Calculated properties

We ran r2SCAN's bands fitted to HSE06's (with spin-orbit coupling) on SrSc₂S₄ in #62 and found that its band gap of the bands used, in HSE06 with spin-orbit coupling is 2.28 eV.